DFT results

the gas-phase reaction SiBr2I2 → SiBrI2 + Br was studied in ωB97M-V//PBE0-D3(BJ) (remark: not checked against measurements), where its molar reaction enthalpy at 298 K equals 348.8 kJ/mol.
Within transition-state theory on rev-vdW-DF2//r²SCAN+rVV10, the ligand transfer O* + COF2 → O-COF* + F*, which hands F to a top Mo atom (originally bonded to 6 O) on bare α-MoO3(010) (1.29 nm² cell) (remark: not checked against measurements; the slab may be too thin) is found to have a log10 of the pseudo-first-order rate constant in s⁻¹ per free site, from the gas at 1 Torr and 150 °C of -14.6, a log10 of the pseudo-first-order rate constant in s⁻¹ per free site, from the gas at 1 Torr and 250 °C of -11.6, a log10 of the pseudo-first-order rate constant in s⁻¹ per free site, from the gas at 1 Torr and 350 °C of -9.5, a lg(k/s⁻¹) at 150 °C, reactant already adsorbed of -5.5 and a lg(k/s⁻¹) at 250 °C, reactant already adsorbed of -2.3.
A C atom (bonded to 2 H, C and Al; C-C 1.54 Å, C-Al 1.95 Å) of intact adsorbed AlEt3 on clean a-InGaZnO₄ slab (coverage 0.86 per nm²) was studied in PBEsol ΔSCF on r²SCAN+rVV10 geometries (remark: its lab check passed, but had no case like this; one small patch, and a learned potential made the glass; at best metastable, as a reacted form is lower), where its C 1s binding energy (referenced to the vacuum level of the adsorbate-free surface, calibrated to one measured line) equals 288.93 eV.
H transfer to the surface (SiH₃Cl* → SiH₂Cl* + H*) on the Si-terminated (112) slab of tetragonal MoSi₂ with a preadsorbed F layer of 14.5 atoms nm⁻² (1.24 nm² cell) was studied in optB88-vdW//rev-vdW-DF2 (remark: the same calculation in rev-vdW-DF2 missed its lab check on clean surfaces' barriers; the layer has a lower arrangement that the search missed; the surface itself rearranges; the layer rearranges into a higher form than its reference, and a lower one may exist; may include a further rebuilding of the surface), where its transition-state energy relative to the gas-phase reactant equals 0.98 eV.
Within BEEF-vdW on rescaled rev-vdW-DF2 geometries, Ag in place of one Ni atom 0.2 Å below the Al/Ni-terminated NiAl(110) surface (remark: the same calculation in rev-vdW-DF2 missed its lab check on pure metals) is found to have an Ag-for-Ni substitutional energy E_subst (reference states: pure solid Ag, pure ferromagnetic solid Ni) of 0.58 eV and an energy change on moving the impurity to this site from an equivalent site 4.2 Å below the surface of -1.30 eV.
The Mg PKA in magnesium oxide (MgO) in Fm-3m (bonded to 6 O, 184-atom cell at 0 K, kicked along [-1 -0.15 0.14], 12° from pointing at a bonded neighbour, on a line that passes 0.4 Å from the O atom 2.0 Å ahead) was studied in r²SCAN molecular dynamics, where its maximum PKA displacement at a recoil energy of 61.6 eV equals 2.30 Å, its maximum PKA displacement at a recoil energy of 74 eV equals 2.69 Å, its maximum PKA displacement at a recoil energy of 81 eV equals 4.70 Å and its maximum PKA displacement at a recoil energy of 88.7 eV equals 5.16 Å.
Al on the Zr site in HZO (HfZrO₄) in Pc (polar orthorhombic phase, Hf and Zr in alternate (001) planes, charge 0, spin 1/2, about C1 symmetry, nucleus: Zr with 7 O at 2.00 to 2.47 Å, 2.47 Å from the atom with the most spin) was studied in HSE06 (remark: a lower, rearranged state exists; the isotropic part lacks core polarization), where its b(⁹¹Zr) (axial hf coupling, A∥ = a + 2b) equals -0.20 MHz.
The etch step Cl2(g) → Cl (held as an anion, near the surface but with no covalent bond to it) + Cl (on 1 Se) (Cl2 breaking its Cl-Cl bond) on monolayer MoSe2 (1.51 nm² cell) was studied in transition-state theory on rev-vdW-DF2//r²SCAN+rVV10 (remark: not checked against measurements), where its log10 of the pseudo-first-order rate constant in s⁻¹ per free site, from the gas at 1 Torr and 25 °C equals -8.7, its log10 of the pseudo-first-order rate constant in s⁻¹ per free site, from the gas at 1 Torr and 250 °C equals -3.8, its log10 of the pseudo-first-order rate constant in s⁻¹ per free site, from the gas at 1 Torr and 600 °C equals -1.0, its lg(k/s⁻¹) at 25 °C, reactant already adsorbed equals -3.5, its lg(k/s⁻¹) at 250 °C, reactant already adsorbed equals 3.3 and its lg(k/s⁻¹) at 600 °C, reactant already adsorbed equals 6.9.
Within rev-vdW-DF2, an adlayer of CHC on Si-terminated TiSi(210) (axes b < c < a) (0.97 nm² cell) (remark: not checked against measurements; the surface itself rearranges; lies above a mixture of thinner and denser layers in rev-vdW-DF2) is found to have an average formation energy per adsorbate at a coverage of 5.1 nm⁻², relative to gas-phase CH₄ and H₂ of 3.04 eV.
The etch step *Zr + *OH + HCl(g) → *Zr-Cl + H2O(g) (HCl turning OH into H2O) on hydroxylated monoclinic ZrO₂(-111) with a bridging OH coverage of 4.5 per nm² (1.33 nm² cell) was studied in ωB97M-V//r²SCAN+rVV10 (remark: not checked against measurements; no saddle was found), where its overall activation barrier including product desorption (maximum energy increase from any state to a subsequent one) equals 1.26 eV.
An O atom (bonded to 1 In, 1 Ga and 2 Zn; 3.48 Å from the defect) at interstitial H (charge -1; as a hydroxyl; nearest metals In at 2.3 Å, Zn at 2.5 Å, In at 2.6 Å, Zn at 2.8 Å and In at 2.9 Å) in amorphous phase of In-Ga-Zn-O with 4:2:3 cation stoichiometry was studied in HSE06 on r²SCAN geometries (remark: such values missed their lab check; a learned potential made the glass; metals trap two of the electrons, and in HSE06 such forms are almost never as stable as charge +1; includes a lasting rearrangement of the glass), where its oxygen-17 quadrupolar coupling C_Q equals -2.28 MHz.
rutile TiO₂ ((100) film strained 25% of the way to the lattice of SnO2, space group Pnn2, the ideal rutile cell's axes, single domain at 0 K and fixed strain) was studied in LDA (remark: the same calculation in r2SCAN+rVV10 missed its lab check; functionals disagree on how polar it is; the cell is polar, so this may be a frozen ferroelectric's response; undoped rutile TiO2 comes out much too soft), where its out-of-plane dielectric constant between fields of ±1 MV/cm equals 230, its change in out-of-plane polarization from 0 to 1 MV/cm equals 20.28 μC cm⁻² and its capacitive energy density at 1 MV/cm (E ⊥ film plane) equals 9.43 J/cm³.